Computed values

Formula, System, Method, Remark, Transition level above valence band of In0.5Ga0.5As (+1/0) [eV], Transition level above valence band of In0.5Ga0.5As (0/-1) [eV], Transition level above valence band of In0.5Ga0.5As (0/-2) [eV], Transition level above valence band of In0.5Ga0.5As (-1/-2) [eV]
O vacancy close to the interface between Al2O3 and the cation-terminated (001) surface of In0.5Ga0.5As, "0.8 Å into the amorphous Al2O3 from interface 2, the lower cation-terminated (001) face of In0.5Ga0.5As against Al2O3, at a site bonded to 1 Al + 1 Ga + 1 In", HISS, one site in one model; one charge is only metastable; includes a wider rearrangement of the stack; the same calculation in HSE06 missed its lab check, -0.07, 1.16, 1.18, 1.20